## Ba4Ca3Mg in P4/mmm, neutral H interstitial, 32-atom cell
HISS results
DOS within ~0.4 eV of EF: 1.067 states/eV per atom

## Pd4Ag3, (101)-oriented film, ~8 Å thick ({771} of the parent cubic lattice), outermost Ag replaced by Au
HSE results
calculated band gap: 0.0 eV

## rhombohedral In5N3As2 in R-3m, #166
DFT-LDA results
DOS within ~0.4 eV of EF: 0.270 states/eV per atom

## orthorhombic TiOBr (titanium oxybromide) in Pmmn, #59, Se incorporated on the Br sublattice, substituted fraction x = 1/8
r²SCAN results
DOS within ~0.4 eV of EF: 0.603 states/eV per atom

## tetragonal Pb2FeTaO6 (lead iron tantalate) in I4/m, #87, (100) facet, film thickness 8.4 Å
r²SCAN results
remark: not the ground state
max. atomic spin moment ms: 4.041 Bohr magnetons

## tetragonal Sc3HfCu2 in P4/mmm, #123
r²SCAN results
ΔHf: -0.2 eV atom⁻¹

## Ca2O2Cl3 in C2/m
r²SCAN results
shortest nearest-neighbor distance: 1.343 angstrom

## SrMg5In6 in Cmmm
GGA-PBEsol results
ΔHf: -0.2 eV atom⁻¹

## triclinic Cs2ZnP2Se6 in P-1, #2, I incorporated on the Se sublattice (site 1 of 6), substituted fraction x = 1/24
r²SCAN results
cell spin magnetic moment: 1.002 Bohr magnetons
max. atomic spin moment ms: 0.202 Bohr magnetons

## hexagonal Sc3ZnAl3Ge2 in P-62m, #189
GGA-PBEsol results
bulk modulus B: 95 GPa

## orthorhombic LiAg4Cu in Amm2, #38
GGA-PBEsol results
volume per atom: 16 Å³ per atom

## MgCdHgTe3 in Cm, (010) surface, 6.9 Å film
GGA-PBEsol results
E_vac − E_VBM: 5.3 eV

## tetragonal MgLaIrGe2 in I-4m2, #119
rev-vdW-DF2 results
remark: doubtful: it includes the strain energy of another functional's geometry
ΔHf: -0.6 eV atom⁻¹

## Y3CoTe in P21/m, (110) surface, 10.4 Å film
DFT-LDA results
remark: doubtful: it includes the strain energy of another functional's geometry
surface energy γ: 1.3 J/m2

## rhombohedral Sr2SeBr2 in R-3m, #166
rVV10 results
ΔHf: -2.3 eV atom⁻¹

## rhombohedral V2CGe in R3m, #160
vdW-DF2 results
DOS within ~0.4 eV of EF: 0.684 states/eV per atom